Simulation summary

We ran DFT (r2SCAN) on AgAu (P4/mmm) (remark: doubtful: it includes the strain energy of another functional's geometry) and found that its enthalpy of mixing ΔH_mix with respect to pure Fm-3m gold and Fm-3m silver is -83.77 meV per atom.
When L12 Ag3Au (Pm-3m) is calculated with DFT-LDA (remark: doubtful: it includes the strain energy of another functional's geometry), the enthalpy of mixing ΔH_mix with respect to pure Fm-3m gold and Fm-3m silver is -48.97 meV per atom.